DFT results

Ge2 Rh1 Y1 Zn1 in I-4m2, tetragonal | SevenNet-0 (machine-learned potential) | softest optical mode frequency at q = 0 (negative if unstable): -32.68 1/cm
Cd1 Hg1 Mg1 Te3 in Cm, monoclinic | MACE-MPA-0 (machine-learned potential) | softest optical mode frequency at q = 0 (negative if unstable): 29.61 1/cm
Ge9C in R3m | PET-OMAD-S (machine-learned potential) | softest optical mode frequency at q = 0 (negative if unstable): 43.98 1/cm
HgZn4S3Se2 in Imm2 | PET-MAD-S 1.6+D3(BJ) (machine-learned potential) | softest optical mode frequency at q = 0 (negative if unstable): 23.04 1/cm
Ag1 Ir1 Sc1 Zr1 in F-43m, cubic | DFT (PBEsol) | softest optical mode frequency at q = 0 (negative if unstable): 75.49 1/cm
Cu2ZnSiSSe3 in Cm | PET-OMat-S (machine-learned potential) | softest optical mode frequency at q = 0 (negative if unstable): 63.52 1/cm
Ge1 Ni5 in C2/m, monoclinic | DFT (PBEsol) | softest optical mode frequency at q = 0 (negative if unstable): 149.8 1/cm
Ba1 Co1 O5 Ta1 in C2/c, monoclinic | MACE-MPA-0 (machine-learned potential) | softest optical mode frequency at q = 0 (negative if unstable): -58.49 1/cm